Crystal, Symmetry, Case, Functional, Remark, Mean distance to the nearest neighbour [Å], Distance between the film's outermost nuclei [Å], Shortest distance between two atoms [Å]
trigonal Ba1 Bi2 O6 (10-11), "P-31m, No. 162", 11.1 Å thin film, HSE06 hybrid DFT, -, 2.129, 9.702, 1.952
Y3NiAl3Ge2, P-62m, "(10-10) surface, 6.0 Å film", r2SCAN meta-GGA, -, 2.693, 4.781, 2.614
monoclinic Ir1 N2 (010), "P2_1/c, No. 14", 7.3 Å thin film, r2SCAN meta-GGA, -, 1.590, 5.807, 1.333
FeTi2Si2, P4/mbm, "(100) surface, 9.0 Å film", r2SCAN meta-GGA, doubtful, 2.448, 8.210, 2.343
In3Al2PAs4, Imm2, "(100) surface, 6.2 Å film", HSE06 hybrid DFT, -, 2.503, 4.816, 2.354
Al2PAs, P-6m2, "(11-20) surface, 10.9 Å film", DFT (PBEsol), -, 2.488, 11.06, 2.458
tetragonal Mo1 Pt1 Rh1 (110), "I4mm, No. 107", 7.7 Å thin film, r2SCAN meta-GGA, -, 2.604, 5.767, 2.546
monoclinic In1 Pd3 Sn1 (100), "C2/m, No. 12", 14.6 Å thin film, r2SCAN meta-GGA, -, 2.674, 12.95, 2.615